First-principles data

orthorhombic NpOF [Pmmn] | HSE06 | computed band gap: 2.7 eV
CoRu2Ga3 [P4/mmm] | r2SCAN | computed band gap: 0.0 eV
trigonal KCuRe2O8 [P-3] | HSE06 | computed band gap: 2.5 eV
tetragonal SrGaAlTe4 [P4/nbm] | HSE06 | computed band gap: 1.6 eV
orthorhombic La2Mg5Ag5 [Pmmm] | r2SCAN | computed band gap: 0.0 eV
monoclinic Zr2CoIrSb2 [Pm] | HSE06 | computed band gap: 1.4 eV
AuAsO4 [C2/c] | GW (G₀W₀@r2SCAN) | computed band gap: 4.3 eV
monoclinic RbBeInBr4 [P21/m] | HSE06 | computed band gap: 4.3 eV
tetragonal Rb4AuOBr [I4mm] | r2SCAN+rVV10 | computed band gap: 0.7 eV
BaCl2F8 [I-4] | HSE06 | computed band gap: 5.5 eV
tetragonal Na6PoO5 [I4mm] | HSE06 | computed band gap: 3.1 eV
tetragonal SrCa4Te5 [I4/mmm] | HSE06 | computed band gap: 2.3 eV